Simulation summary

CH2NH on Mo(111) by r2SCAN+rVV10//rev-vdW-DF2 (remark: the same calculation in rev-vdW-DF2 missed its lab check on binding energies) -> adsorption Gibbs free energy ΔG_ads(T, p) at T = 200 °C and p = 10 Pa, harmonic approximation -1.33 eV, adsorption Gibbs free energy ΔG_ads(T, p) at T = 300 °C and p = 10 Pa, harmonic approximation -1.06 eV, adsorption Gibbs free energy ΔG_ads(T, p) at T = 400 °C and p = 10 Pa, harmonic approximation -0.80 eV